6H-carborundum (P63mc), phosphorus substituting for carbon (site 1 of 3), 1 of 24 replaced by PW91 (remark: doubtful: it includes the strain energy of another functional's geometry) => substitution energy 2.8 eV